Computed values

Compound  Symmetry  Theory  Theoretical direct band gap [eV]
Ca2ZnP2  P2_1/c  r2SCAN meta-GGA  1.55